1. O$_{2}$ as a molecular interstitial in a low-density model of amorphous InGaZnO$_{4}$ at 4.75 g/cm³, void-adjacent site where it sits as triplet O$_{2}$ in charge state 0, neither O bonded to a metal: HSE06 (relaxed in HSE06) (remark: a learned potential made the glass; not checked against measurements, and a related check on crystals missed; one site in one model) effective correlation energy U 0.73 eV
2. Mo (space group Im$\bar{3}$m, no. 229), random distribution of interstitial boron, defect-to-lattice-site ratio 6.0:100, frozen ions, orientationally averaged: PBEsol + Kubo-Greenwood (remark: not checked against measurements) residual resistivity 30.9 μΩ cm, residual resistivity per defect concentration 5.1 μΩ cm per % of sites
3. hydrogen-free a-SiOC containing 9 at.% carbon (Si$_{42}$C$_{10}$O$_{64}$ cell), reaction Si-O + H2O → Si-OH + H-O of one molecule with one Si-O bond, single typical site: bond length 1.61 Å, Si under attack with 4 O neighbors, departing O with 2 Si neighbors and a bond angle of 129°: transition-state theory on r²SCAN+rVV10 (remark: not checked against measurements; the glass is a bond-switching model; may be several orders of magnitude too high; the attacked bond doesn't fully break; no tunnelling or back reaction) log10 of the rate constant in s⁻¹ (once the molecule is beside the bond, 25 °C) -17.0, log10 of the rate per bond in s⁻¹ (in equilibrium with the gas at 1 bar, 25 °C) -17.1
4. interface-adjacent O vacancy for o-Hf$_{0.5}$Zr$_{0.5}$O$_{2}$(100) on a-Al$_{2}$O$_{3}$, z = 0.0 Å into a-Al$_{2}$O$_{3}$ (z = 0 at interface 1), bonding neighbors: 2 Al, 1 Hf, 1 Zr: DFT-HSE06 (remark: one site in one model; this method missed its lab check) transition level above valence band of orthorhombic Hf0.5Zr0.5O2 (+1/0) 4.49 eV, transition level below conduction band of orthorhombic Hf0.5Zr0.5O2 (+1/0) 1.08 eV, transition level above valence band of amorphous Al2O3 (+1/0) 4.16 eV, transition level below conduction band of amorphous Al2O3 (+1/0) 1.28 eV
5. the reaction cyclo[CCCH2CH2CH(O)CCHCH2]* → CCHCH2CCCH2CH2CHO* on Ir(211): r²SCAN+rVV10//rev-vdW-DF2 (remark: the same calculation in rev-vdW-DF2 missed its lab check) activation barrier from the adsorbed reactant 0.85 eV
6. amorphous-phase HfO$_{2}$, θ(F) = 6.7 nm⁻², reaction Hf(Me2amd)3* + F* → Hf vacancy + HfF(Me2amd)3(g) (Me2amd = N,N'-dimethylacetamidinate) at a top Hf atom (originally bonded to 5 F and 1 O), 1.19 nm² surface cell: RPBE//r²SCAN+rVV10 (remark: not checked against measurements; a state may be metastable; crowded by its periodic images; one patch of a glass that a learned potential made; the surface is metastable, as it has a lower form) desorption energy of the etch product 0.41 eV
7. N on O's site in amorphous In-Ga-Zn oxide (In:Ga:Zn = 3:1:1), at an O site originally bonded to Ga at 2.00 Å, In at 2.19 Å, In at 2.32 Å, In at 2.34 Å: DFT-r2SCAN (remark: a learned potential made the glass; not checked against measurements, and a related check on crystals missed; a single hole may be bound too weakly; one site in one model) transition level below conduction band (+1/0) 0.77 eV, transition level below conduction band (0/-1) 0.60 eV, transition level above valence band (+1/0) 0.54 eV, transition level above valence band (0/-1) 0.71 eV
8. gas-phase dissociation Al(OMe) → Al + OCH3: PBE0-D3(BJ)//ωB97X-D3(BJ) (remark: not checked against measurements) bond dissociation energy at 0 K 4.79 eV
9. alpha-Al$_{2}$O$_{3}$ (space group R$\bar{3}$c, no. 167), W substitutional on Al (W$_\text{Al}$), most stable configuration of each charge state: DFT-HSE06 (remark: the supercell may bias an open shell's anisotropy; not checked against measurements) lowest principal value of the elastic dipole (positive if it expands the crystal) (charge +2, Fermi level at the valence band top) 7.4 eV, middle principal value of the elastic dipole (positive if it expands the crystal) (charge +2, Fermi level at the valence band top) 11.2 eV, highest principal value of the elastic dipole (positive if it expands the crystal) (charge +2, Fermi level at the valence band top) 25.5 eV
10. interstitial H at the metastable form of the coincidence interface of Al-terminated θ-CuAl2(001) with N-terminated WC-type TaN(0001), areal solute density 1/1.08 nm⁻², commensurate 3:15 surface cells, θ = 15°, ε(TaN) = 0.1%, -3.7%: DFT-PBEsol (remark: not checked against measurements; an idealized interface, with no sites tried inside the TaN; the clean interface may be only metastable; a lower structure may exist) segregation energy from an interstitial site in bulk CuAl2 (negative if bound) (most stable site) -0.47 eV
11. gas-phase negative ion formation via e⁻ + WF$_{5}$Cl → WF$_{4}$Cl + F⁻: PBE0-D3(BJ)//ωB97X-D3(BJ) (remark: not checked against measurements) thermochemical threshold energy at 0 K 1.37 eV
12. CaPt5 (space group P6/mmm): r²SCAN + spin-orbit coupling (remark: not checked against measurements) squared Drude plasma energy (along a) 17.0 eV², squared Drude plasma energy (along c) 24.1 eV²